Simulation summary

Ga(NEt2)3 adsorbed on α-cristobalite SiO2(101) with 4.9 single silanols per nm² (coverage 0.61 per nm², intact) was studied in rev-vdW-DF2//r²SCAN+rVV10 (remark: the same calculation in r2SCAN+rVV10 missed its lab check; counts from the monomer, though the vapour can be largely dimers; at best metastable, as a reacted form is lower in r2SCAN+rVV10), where its adsorption energy (negative if bound) equals -1.18 eV.
SiMe3Cl adsorbed on Si(100)-(2×1), with one H on each dimer atom (coverage 0.85 per nm², intact) was studied in rev-vdW-DF2//r²SCAN+rVV10 (remark: not checked against measurements), where its adsorption energy (negative if bound) equals -0.31 eV.